Computed values

The (001) surface of Zr3Al2O in P4132 (5.5 Å film) was studied in optPBE-vdW (remark: doubtful: it includes the strain energy of another functional's geometry), where its surface energy γ equals 1.87 J/m^2.
Within r²SCAN, the (10-11) surface of Pd2AuSn4 in R-3m (7.5 Å film) is found to have a surface energy γ of 0.67 J/m^2.
Within PBEsol, a NaLiTe(001) slab in Pnma (d_slab = 8.3 Å) is found to have a surface energy γ of 0.38 J/m^2.
Within HISS, a CdHgSSe(100) slab in Pmn2_1 (d_slab = 6.3 Å) (remark: doubtful: it includes the strain energy of another functional's geometry) is found to have a surface energy γ of 0.29 J/m^2.
The (10-10) surface of YRhZn in P-62m (12.2 Å film) was studied in MS-PBEl (remark: doubtful: it includes the strain energy of another functional's geometry), where its surface energy γ equals 1.40 J/m^2.
Within HSE06, a W3GeSi5(110) slab in I4mm (d_slab = 4.6 Å) (remark: doubtful: it includes the strain energy of another functional's geometry) is found to have a surface energy γ of 2.44 J/m^2.
The (100) surface of Ir2Co4Pt in Imm2 (3.9 Å film) was studied in r²SCAN (remark: doubtful: it includes the strain energy of another functional's geometry), where its surface energy γ equals 2.37 J/m^2.
Within r²SCAN, a CdZn2S2Se(10-10) slab in P6_3mc (d_slab = 3.4 Å) is found to have a surface energy γ of 0.32 J/m^2.
Within PBEsol, a VWGe4(110) slab in C2/m (d_slab = 6.1 Å) is found to have a surface energy γ of 1.85 J/m^2.
Within PBEsol, a Ca4Pt3Ag(10-10) slab in R-3m (d_slab = 5.7 Å) (remark: doubtful: the cells may differ in a second way, such as a distortion that only some of them made, so their differences needn't come from the stated change) is found to have a surface energy γ of 0.89 J/m^2.
Within r²SCAN, a Ba2CaS3(100) slab in Immm (d_slab = 4.3 Å) is found to have a surface energy γ of 0.57 J/m^2.
a Nb4AlB(101) slab in P4/mcc (d_slab = 3.9 Å) was studied in r²SCAN+rVV10, where its surface energy γ equals 2.72 J/m^2.
Within TPSS, a MgSnN2(110) slab in I-42d (d_slab = 3.4 Å) (remark: doubtful: it includes the strain energy of another functional's geometry) is found to have a surface energy γ of 1.50 J/m^2.
The (101) surface of Sc3RuPd2 in P4/mmm (9.2 Å film) was studied in PET-OMAD-S (machine-learned potential), where its surface energy γ equals 1.86 J/m^2.
Within HSE06, a MgAgSn(110) slab in F-43m (d_slab = 18.2 Å) (remark: doubtful: it includes the strain energy of another functional's geometry) is found to have a surface energy γ of 0.80 J/m^2.
Within rev-vdW-DF2, a Ta3Mo8(110) slab in C2/m (d_slab = 8.3 Å) (remark: doubtful: it includes the strain energy of another functional's geometry) is found to have a surface energy γ of 3.49 J/m^2.
a Mg2Zn3Al2(010) slab in C2/m (d_slab = 10.2 Å) was studied in optB88-vdW (remark: doubtful: it includes the strain energy of another functional's geometry), where its surface energy γ equals 0.85 J/m^2.
a MoRh2Zn(110) slab in P4/mmm (d_slab = 5.9 Å) was studied in HSE06 (remark: doubtful: it includes the strain energy of another functional's geometry), where its surface energy γ equals 2.45 J/m^2.
The (010) surface of LuSeO3Cl in Pnma (3.4 Å film) was studied in MACE-MPA-0 (machine-learned potential), where its surface energy γ equals 0.51 J/m^2.
a ScAgTe2(001) slab in P-42_1m (d_slab = 18.2 Å) was studied in r²SCAN+D3(BJ), where its surface energy γ equals 0.50 J/m^2.
Within PBEsol, a Sn2BiSbSe5(010) slab in Cm (d_slab = 8.8 Å) is found to have a surface energy γ of 0.26 J/m^2.
Within PBEsol+D3(BJ), a NaAgIn2Te4(100) slab in I-42m (d_slab = 9.6 Å) (remark: doubtful: it includes the strain energy of another functional's geometry) is found to have a surface energy γ of 0.78 J/m^2.
The (100) surface of Ag3SiTe4 in I-42m (6.2 Å film) was studied in MACE-MPA-0 (machine-learned potential), where its surface energy γ equals 0.22 J/m^2.
a Mg3Y3Au2Ga(10-10) slab in P-62m (d_slab = 19.7 Å) was studied in PBEsol, where its surface energy γ equals 1.35 J/m^2.